- Mg2Ir2Ga3 (C2/m), +1.2% biaxial strain in the (001) plane: r²SCAN a 9.606 Å, lattice parameter b 3.921 Å, unit-cell parameter c 6.812 Å, ρ 8.933 g/cm^3, mean distance to the closest neighbouring atom 2.575 Å, shortest Mg nearest-neighbour distance 2.769 Å
- TeAsI (C2): LAK effective mass of electrons 0.46 m0